According to PBEsol, Na$_{2}$SbPN$_{4}$ (I$\bar{4}$) (remark: doubtful) has a mean interatomic distance between antimony and its 4 nearest neighbouring atoms of 1.996 Å.
According to PBE, ordered In$_{0.5}$Ga$_{0.5}$P$_{0.25}$Sb$_{0.125}$As$_{0.625}$ (Fmm2) has a mean interatomic distance between antimony and its 4 nearest neighbouring atoms of 2.718 Å.
According to r2SCAN, In$_{2}$Ga$_{4}$P$_{2}$SbAs$_{3}$ (P1) has a mean interatomic distance between antimony and its 4 nearest neighbouring atoms of 2.656 Å.
According to PBEsol, In$_{2}$Al$_{5}$AsSbP$_{5}$ (Cm) has a mean interatomic distance between antimony and its 4 nearest neighbouring atoms of 2.642 Å and a mean interatomic distance between phosphorus and its 4 nearest neighbouring atoms of 2.441 Å.
At the PBE level, InGa2AlSb2As2 (Cm) shows a mean interatomic distance between antimony and its 4 nearest neighbouring atoms of 2.702 Å and a mean interatomic distance between arsenic and its 4 nearest neighbouring atoms of 2.579 Å.
At the PBEsol level, ordered In$_{0.8}$Ga$_{0.2}$Sb$_{0.4}$As$_{0.6}$ (Cm) shows a mean interatomic distance between antimony and its 4 nearest neighbouring atoms of 2.756 Å and a mean interatomic distance between arsenic and its 4 nearest neighbouring atoms of 2.618 Å.
At the r2SCAN level, ordered Ga$_{0.25}$Al$_{0.75}$Sb$_{0.25}$As$_{0.75}$ (Amm2) shows a mean interatomic distance between antimony and its 4 nearest neighbouring atoms of 2.600 Å.
According to PBEsol, ordered InSb$_{0.1}$P$_{0.3}$As$_{0.6}$ (P1) has a mean interatomic distance between antimony and its 4 nearest neighbouring atoms of 2.774 Å.
According to PBE, Ga2Al3As2SbP2 (Cm) has a mean interatomic distance between antimony and its 4 nearest neighbouring atoms of 2.638 Å and a mean interatomic distance between phosphorus and its 4 nearest neighbouring atoms of 2.413 Å.
According to PBEsol, ordered In$_{0.8}$Ga$_{0.2}$Sb$_{0.8}$P$_{0.2}$ (Imm2) has a mean interatomic distance between antimony and its 4 nearest neighbouring atoms of 2.785 Å.
According to PBEsol, ordered AlSb$_{0.5}$P$_{0.1}$As$_{0.4}$ (P1) has a mean interatomic distance between antimony and its 4 nearest neighbouring atoms of 2.645 Å.
At the PBEsol level, Al$_{6}$As$_{3}$SbP$_{2}$ (Cm) shows a mean interatomic distance between antimony and its 4 nearest neighbouring atoms of 2.626 Å and a mean interatomic distance between phosphorus and its 4 nearest neighbouring atoms of 2.386 Å.
At the PBEsol level, B6P4SbAs (C222) shows a mean interatomic distance between antimony and its 4 nearest neighbouring atoms of 2.182 Å.
According to PBE, Al$_{6}$SbPAs$_{4}$ (Cm) has a mean interatomic distance between antimony and its 4 nearest neighbouring atoms of 2.638 Å.
At the PBE level, Al$_{6}$P$_{3}$Sb$_{2}$As (C2) shows a mean interatomic distance between antimony and its 4 nearest neighbouring atoms of 2.629 Å and a mean interatomic distance between arsenic and its 4 nearest neighbouring atoms of 2.478 Å.
According to PBEsol, In3GaSb2P2 (Cmm2) has a mean interatomic distance between antimony and its 4 nearest neighbouring atoms of 2.734 Å.
At the PBE level, Ni$_{2}$PSbS$_{2}$ (P2$_{1}$) shows a mean interatomic distance between antimony and its 4 nearest neighbouring atoms of 2.515 Å.
According to PBE, ordered Ga$_{0.5}$Al$_{0.5}$Sb$_{0.25}$As$_{0.75}$ (Cm) has a mean interatomic distance between antimony and its 4 nearest neighbouring atoms of 2.637 Å and a mean interatomic distance between arsenic and its 4 nearest neighbouring atoms of 2.509 Å.
At the PBEsol level, FeSbS (P2$_{1}$/c) shows a mean interatomic distance between antimony and its 4 nearest neighbouring atoms of 2.555 Å.
At the r2SCAN level, Ga2Al4P2Sb3As (P1) shows a mean interatomic distance between antimony and its 4 nearest neighbouring atoms of 2.637 Å.
At the r2SCAN level, In$_{6}$P$_{4}$SbAs (C222) shows a mean interatomic distance between antimony and its 4 nearest neighbouring atoms of 2.764 Å.
According to r2SCAN, In2Al8P5Sb2As3 (Cm) has a mean interatomic distance between antimony and its 4 nearest neighbouring atoms of 2.641 Å and a mean interatomic distance between arsenic and its 4 nearest neighbouring atoms of 2.507 Å.